In5P3As2 (C2) | SG4 | E_form: -0.15 eV per atom
C6H8N2O2Te (P2_1/c, #14) | r2SCAN+D3(BJ) (remark: doubtful: it includes the strain energy of another functional's geometry) | E_form: -0.16 eV per atom
Cr2CN (Ama2, #40) | OFR2 | E_form: -0.40 eV per atom
francium potassium iodide Fr2KI3 (P-3m1, #164), P3m1 order with 33% unlike pairs | r2SCAN meta-GGA | E_form: -1.82 eV per atom
Bi2S2Te (R3m, #160) | rev-vdW-DF2 | E_form: -0.40 eV per atom
SnGe11Si2 (R3m, #160) | DFT (PBEsol) | E_form: 0.03 eV per atom
gallium monoselenide (I4/mmm, #139) | HSE06 hybrid DFT (remark: doubtful: it includes the strain energy of another functional's geometry) | E_form: -0.43 eV per atom; vs experiment: GaSe (phase not stated): formation enthalpy = -38 kcal/mol (298 K)
Ta4NbV3Fe4 (P2/m) | r2SCAN meta-GGA | E_form: 0.01 eV per atom
Ba6AlSbAs (P-6, #174) | DFT (PBEsol) | E_form: -0.63 eV per atom
ordered Ru2Si0.5Ge0.5 (Pmn2_1, #31) | r2SCAN meta-GGA | E_form: -0.24 eV per atom
Mn-Ni-Ag compound MnNi12Ag3 (P4/mmm, #123) | DFT (PBEsol) | E_form: 0.15 eV per atom
tantalum gallium silicide Ta2GaSi (P6_3/mmc, #194) | r2SCAN meta-GGA | E_form: -0.06 eV per atom
TlSe-type In0.5Ga0.5Se (I4/mcm, #140), started as I4cm | WC | E_form: -0.54 eV per atom
Nb-Ir-Al compound NbIr2Al (Fm-3m, #225) | DFT (PBEsol) | E_form: -0.51 eV per atom
Sr-Pt-Li compound Sr2PtLi (R3m, #160) | HSE06 hybrid DFT | E_form: -0.52 eV per atom
PbSrBiSbO6 (F-43m, #216) | HSE06 hybrid DFT | E_form: -1.56 eV per atom
Fe-Al compound Fe7Al2 (P-3m1, #164) | WC (remark: doubtful: it includes the strain energy of another functional's geometry) | E_form: -0.18 eV per atom
ZrSn3S7Te (P3m1, #156) | SOGGA (remark: doubtful: it includes the strain energy of another functional's geometry) | E_form: -0.65 eV per atom
Ta-Co-Cu compound Ta3Co3Cu4 (P3m1, #156) | optPBE-vdW (remark: doubtful: it includes the strain energy of another functional's geometry) | E_form: 0.29 eV per atom
zirconium molybdenum silicide ZrMoSi (I4/mmm, #139) | PET-OMat-S (machine-learned potential) | E_form: -0.65 eV per atom
Zr2Ti4TaMoGe4 (I4mm, #107) | DFT (PBEsol) | E_form: -0.59 eV per atom
Ti-Ta compound Ti5Ta (P-62m, #189) | PBEsol+SOC | E_form: 0.06 eV per atom
ordered PbSe0.5Te0.5 (Fd-3m, #227) | DFT-LDA | E_form: -0.47 eV per atom
ordered In0.5Ga0.5As (P3m1, #156) | PET-MAD-S 1.6 (machine-learned potential) | E_form: -0.37 eV per atom